Calculated properties

[r2SCAN+rVV10] Mo(110) (clean), band of the up-and-down vibration of H bonded to three Mo (mixed with the in-plane vibration of H bonded to three Mo; one mode per cell) at the reacting site after the step OH* → O* + H* (earlier: OH is adsorbed alone), simulation cell of 1.1 nm² (remark: such values missed their lab check in r2SCAN+rVV10; the product may have lower forms): harmonic vibrational wavenumber ν̃ = 1188 1/cm, harmonic frequency with H replaced by D = 841 1/cm
[hybrid DFT (HSE06)] wurtzite AlN [P63mc], Si on Al's site next to Y on Al's site, charge 0, spin 1/2, about C1 symmetry, nucleus: N with 1 Si at 1.82 Å and 3 Al at 1.90 to 1.93 Å, 1.82 Å from the atom with the most spin: ¹⁴N Fermi contact hyperfine constant = 33.7 MHz, ¹⁴N anisotropic hyperfine constant b (A∥ = a + 2b) = 1.67 MHz, ¹⁴N NQCC = 1.03 MHz, EFG asymmetry parameter η = 0.36, site spin magnetisation (Voronoi-cell integration) = 0.062 electrons, s contribution to the site's PAW-sphere spin magnetisation = 0.010 electrons
[DFT (r2SCAN)] a-GaZnO (Ga:Zn = 2:1), Ga atom (with a share of the trapped electrons; neighbours O at 1.91, 1.93 and 1.94 Å; nearest metal Ga at 2.65 Å; 1.49 Å from the defect) at an O vacancy (charge 0; the missing O was bonded to 2 Ga and 1 Zn; nearest metals Ga at 1.4 Å, Ga at 1.5 Å, Zn at 2.1 Å, Zn at 3.1 Å and Ga at 3.1 Å) (remark: not checked against measurements; a learned potential made the glass; with the core hole its sign may differ): Ga 1s binding energy shift in the initial-state approximation, relative to the Ga mean in the pristine film = 0.45 eV, Ga 1s binding energy shift in the initial-state approximation, relative to the same atom without the defect = 0.11 eV
[DFT (r2SCAN)] amorphous In-Ga oxide (In:Ga = 1:1), In atom (bonded to 5 O; 3.98 Å from the defect) at an O vacancy with one H 3.2 Å away (charge -1; as H on metal; the missing O was bonded to 3 In and 1 Ga; the metals nearest to the vacant site are Ga at 1.7 Å, In at 1.8 Å, In at 2.5 Å, Ga at 3.6 Å and Ga at 3.7 Å) (remark: such values missed their lab check, which had only other elements; a learned potential made the glass; metals trap two of the electrons, and in HSE06 such forms are almost never as stable as charge +1): indium-115 quadrupolar coupling C_Q = -376 MHz, EFG asymmetry parameter η = 0.68
[CCSD(T) with measured sublimation enthalpies and rev-vdW-DF2's formation energy of the solid] MoCl₄(g) + 3 SiH₃CH₃(g) → MoSi₂(s) + SiCl₄(g) + 3 H₂(g) + 3 CH₄(g): ΔrH(298 K) = -6.34 eV
[HSE06 on r2SCAN geometries] amorphous In-Ga-Zn oxide (In:Ga:Zn = 3:2:1), H atom (neighbours Ga at 1.66 Å (which has 4 O), Zn at 1.83 Å (3 O), In at 2.30 Å (5 O); nearest O at 2.43 and 2.46 Å) at an O vacancy holding one H (charge -1; as H on metal; the missing O was bonded to 2 In, 1 Ga and 1 Zn; nearest metals Zn at 1.8 Å, Ga at 2.0 Å, In at 2.2 Å, In at 2.6 Å and In at 3.3 Å) (remark: such values missed their lab check, which had only other elements; a learned potential made the glass; it may ionize in a larger cell; metals trap two of the electrons, and in HSE06 such forms are almost never as stable as charge +1; includes a lasting rearrangement of the glass): quadrupolar coupling C_Q(²H) = 0.069 MHz, EFG asymmetry parameter η = 0.45
[RPBE//r2SCAN+rVV10] hydroxylated α-cristobalite SiO₂(101) (single silanols, 4.9 OH/nm²), reaction O-H* + GeCl4 + NH3 → O-GeCl3* + NH3·HCl (first ligand exchange), simulation cell of area 1.63 nm² (remark: not checked against measurements): binding energy of both co-adsorbed molecules before reaction, negative if bound = -0.15 eV, ΔE (separated reactants → adsorbed products, before desorption) = -0.23 eV
[DFT-PBEsol] β-Si3N4(0001) with 6.0 NH2 and 6.0 NH per nm², band of the symmetric N-H stretch of weakly hydrogen-bonded NH2 bonded to Hf and Si (2 modes per cell) at the reacting site after the step N-H* + N-HfCl3* → (N)2HfCl2* + HCl (earlier: HfCl4 binds at N-H and loses Cl as HCl), 1.5 nm² cell (remark: not checked against measurements; another conformer than in r2SCAN+rVV10; the product may have lower forms; rough, from few k-points): infrared intensity per cell, sum of the two in-plane polarizations = 1100 km/mol
[binary-encounter-Bethe (BEB) theory on G0W0 levels//ωB97X-D3(BJ)] gaseous CoCl2(thf), name: dichloro(tetrahydrofuran)cobalt (remark: not checked against measurements): total electron ionization cross section at 10 eV = 0.00443 Å², total electron ionization cross section at 12 eV = 0.621 Å², total electron ionization cross section at 15 eV = 2.83 Å², total electron ionization cross section at 20 eV = 7.14 Å², total electron ionization cross section at 30 eV = 13.8 Å², total electron ionization cross section at 50 eV = 19.8 Å²
[harmonic transition-state theory on rev-vdW-DF2] CH₃CH₂OH* + O* → CH₃CH₂O* + OH* on Ru(0001) predosed to 9.8 O per nm², A = 1.02 nm² (remark: this method missed its lab check on clean surfaces' barriers; a lower minimum lies just before the saddle): lg(kf/s⁻¹) at 200 °C, site-normalised, unit coverages = 10.5, lg(kf/s⁻¹) at 300 °C, site-normalised, unit coverages = 10.9, lg(kf/s⁻¹) at 400 °C, site-normalised, unit coverages = 11.2
[DFT (r2SCAN)] P-4m2 phase of GaAlAs₂ with cadmium substituted for 6.25% of its gallium atoms (6.8×10²⁰ dopants per cm³), ordered alloy, periodically repeated neutral dopants, lattice constants fixed at the undoped r2SCAN values, no SOC (remark: not checked against measurements): doping-induced energy shift of the bottom level of the split CB edge manifold = 0.040 eV, spectral weight of the lowest sublevel of the split CBM = 74 %, ΔEC on doping, 2nd-lowest sublevel of the split edge = 0.254 eV, fraction of conduction-band-edge spectral weight in the second lowest of the split levels = 13 %, energy shift due to doping of the third-lowest-lying level of the split conduction band bottom = 0.518 eV, percentage spectral weight of the third-lowest split CBM level = 8 %
[rev-vdW-DF2] reaction TiI4* → TiI3* + I* on Al-terminated γ-TiAl(110) precovered with 8.8 CH3 per nm², A = 1.37 nm² (remark: the layer has a lower arrangement that the search missed; the surface itself rearranges; counts from the reactant's rearranged layer; the search may have missed a lower arrangement of the layer; may include a further rebuilding of the surface; the layer is metastable; DFT didn't follow the whole path): TS Ti···I distance (bond cleavage) = 3.28 Å, ν‡ (magnitude of the imaginary frequency, fixed slab) = 9 1/cm, net Bader charge on the adsorbate in the activated complex = -0.41 e, ZPE correction to the forward barrier = -0.01 eV